- monoclinic AgY4Se2S (space group P2/m): r2SCAN width of hyperbolic range 0.00 eV, mean interband ε2 from 800 to 2500 nm 23
- orthorhombic LaGeSi (space group Immm): r2SCAN width of hyperbolic range 0.00 eV, mean interband ε2 from 800 to 2500 nm 34
- orthorhombic GaNiV4 (space group Cmmm): r2SCAN width of hyperbolic range 0.00 eV, mean interband ε2 from 800 to 2500 nm 48
- rhombohedral In4IrRh2 (space group R-3m): r2SCAN width of hyperbolic range 0.00 eV, mean interband ε2 from 800 to 2500 nm 22